Computed values

When LaYb₃Pd₄ (Im3̄m) is calculated with DFT-r2SCAN, the density is 10.32 g/cm³, the energy above competing phases is 27 meV/atom, the cohesive energy is 4.12 eV/atom and the states at Fermi level is 1.68 per eV per atom.